First-principles data

crystal; symmetry; system; functional; calculated band gap [eV]
CaSbSn2; P4/mmm; biaxially strained by -1.5% in the (001) plane; LDA; 0.00
Al2B3N5; I-4m2; 2 GPa; HSE06; 3.72